| Compound | System | Functional | Remark | Quadrupole coupling C_Q of ⁶⁷Zn [MHz] | Field-gradient asymmetry η |
|---|---|---|---|---|---|
| amorphous In-Zn-O with In:Zn = 1:5 | Zn atom (bonded to 4 O; 3.37 Å from the defect) at interstitial H (charge -1; as H on metal; nearest metals Zn at 1.6 Å, Zn at 1.7 Å, Zn at 2.4 Å, Zn at 2.5 Å and In at 3.1 Å) | r2SCAN | such values missed their lab check; a learned potential made the glass; usually not the lowest form at this charge | -9.7 | 0.76 |
| amorphous Ga-Zn-O with Ga:Zn = 1:5 | Zn atom (bonded to 4 O; to 5 O without the defect; 2.37 Å from the defect) at an O vacancy holding one H (charge -1; as H on metal; the missing O was bonded to 4 Zn; nearest metals Zn at 1.6 Å, Zn at 1.8 Å, Zn at 1.8 Å, Zn at 2.5 Å and Zn at 3.4 Å) | r2SCAN | such values missed their lab check; a learned potential made the glass; metals trap two of the electrons, and in HSE06 such forms are almost never as stable as charge +1; the sign means little, as η is near 1 | 19.6 | 0.98 |